Calculated properties

Formula & System & Functional & Remark & Energy gained by moving H from an interstitial site 7.2 Å into 4H-SiC to the bound site, EF at the valence-band edge of 4H-SiC [eV] & H trapping energy relative to the H interstitial 7.2 Å into 4H-SiC (positive = bound), EF at the gap center of 4H-SiC [eV] & Binding energy (positive if bound) relative to interstitial H 7.2 Å into the 4H-SiC, Fermi level at the CBM of 4H-SiC [eV] \\
\hline
carbon dangling bond (three silicon neighbors) with added hydrogen near the interface between SiO₂ and the polar faces of 4H-SiC (model 4) & 0.9 Å inside 4H-SiC from interface 2, SiO₂/4H-SiC on the (0001̄) C face & r2SCAN meta-GGA & one site in one model; a lower structure may be missing; the same calculation in HSE06 missed its lab check & 3.09 & 4.39 & 1.98 \\